Simulation summary

1. bare monoclinic HfO2(001), F atom (in ClF; bonded to Cl) of reacted ClF3 (split into ClF (on O) and 2 × F (on Hf)), coverage 0.95 per nm²: r2SCAN ΔSCF on r2SCAN+rVV10 geometries (remark: not checked against measurements; the surface is metastable, as it has a lower form; other products may be lower; less sure, as electrons probably drifted into a level that the hole pulls down) F 1s chemical shift referenced to gas-phase ClF3, mean of 3 F bonded to Cl -3.28 eV, final-state part of the F 1s XPS binding-energy shift relative to F bonded to Cl in isolated ClF3, mean over 3 such atoms -2.28 eV
2. 4H-silicon carbide in P63mc, pair made of interstitial F and vanadium on the Si site, 4H polytype, charge +2, on the Si site with 4 C at 1.88 to 1.89 Å, atom: F with 1 C at 1.46 Å and 1 V at 1.88 Å, part of the defect: r2SCAN ΔSCF (remark: such values missed their lab check, which had only other elements) ΔEB(F 1s) relative to F_C (q = +1) -0.17 eV, initial-state F 1s binding-energy shift with respect to the F_C defect with charge +1 0.03 eV, final-state component of the F 1s CLS (vs. F_C with q = +1) -0.20 eV